DFT results

crystal	symmetry	system	method	result
PtSe	#131	-	r2SCAN	percentage change in lattice constant a for a volume change of 1% 0.48; per cent change in c-axis length for a unit-cell volume change of 1 per cent 0.03
Sr2CaV2O8	#166	hole-type charge carriers	HSE06+SOC	S (600 K, doping 1e+18 cm⁻³) 800 uV/K; S (600 K, doping 1e+19 cm⁻³) 601 uV/K; S (600 K, doping 1e+20 cm⁻³) 404 uV/K; S (600 K, doping 1e+21 cm⁻³) 216 uV/K